Calculated properties

Compound; Symmetry; Case; Functional; Result
MgBi2O6; No. 12; -; MVS; median energy of optical excitations 5.703 eV
La3Cu3Sb4; No. 220; at 2 GPa; PBEsol; median energy of optical excitations 2.112 eV
BaCdNH; P63mc; -; PBEsol; "median energy of optical excitations 4.014 eV; direction-averaged hole mass mh (harmonic mean) 1.099 m_e"
LuBiSi2O7; No. 5; -; PBEsol; median energy of optical excitations 8.462 eV
orthorhombic Sb2Se3; Pnma; -; r2SCAN; median energy of optical excitations 2.902 eV
MgCdAgInS4; Cm; +3.6% shear strain between [001] and [010]; r2SCAN; "median energy of optical excitations 6.114 eV; energy difference ΔE with respect to the unstrained lattice 1.588 meV/atom; shearing stress 0.582 GPa"
SrAu2GeO4; No. 23; -; r2SCAN; median energy of optical excitations 6.147 eV
SrCaAl2O5; Cm; -; MGGAC; median energy of optical excitations 11.73 eV
CsKTeF6; P312; +2.4% shear strain between [0001] and [11-20]; PBEsol; "median energy of optical excitations 8.437 eV; energy difference ΔE with respect to the unstrained lattice 0.318 meV/atom; shearing stress 0.178 GPa"
InSnO3; No. 162; -; r2SCAN; median energy of optical excitations 6.623 eV
YBiCu2Te4; No. 10; -; WC; median energy of optical excitations 2.716 eV
Mg2InSbO6; No. 146; -2% uniaxial strain along [0001]; r2SCAN; "median energy of optical excitations 9.912 eV; energy difference ΔE with respect to the unstrained lattice 3.359 meV/atom; uniaxial stress (tension positive) -4.491 GPa"
Sr2AgCuS2F2; No. 115; -; r2SCAN; median energy of optical excitations 6.526 eV
antifluorite magnesium germanide; -; +2% uniaxial strain along [001], other dimensions held; HSE06+BSE; median energy of optical excitations 2.753 eV
Li2HgSiSe4; No. 31; -; r2SCAN; median energy of optical excitations 5.690 eV
CaSiF6 (calcium hexafluorosilicate); No. 148; +2% uniaxial strain along [0001]; mTASK; median energy of optical excitations 23.64 eV